## NbCl5 (I4/m)
r²SCAN+D3(BJ)-ATM results
calculated E_g: 1.97 eV
experiment: NbCl5 (C2/m): band gap = 2.7 eV